1. shorted metal-ferroelectric-metal structure of Pca2_1 Hf0.5Zr0.5O2(001) with W(110) as top and bottom electrodes, 8 cation planes thick, ordered alloy, bcc W strained to fit the film, abrupt single-domain model, polarization counted from cubic fluorite, with Ta in place of all the outermost cations and 1/2 O added for each outermost cation at its top interface, polarized toward the top interface, at the interface that the polarization points away from: r2SCAN+rVV10 (remark: not checked against measurements) areal density of contacts from the film's Hf to the electrode's W 15.1 per nm², shortest length of contacts from the film's Hf to the electrode's W 2.94 Å, mean length of contacts from the film's Hf to the electrode's W 3.51 Å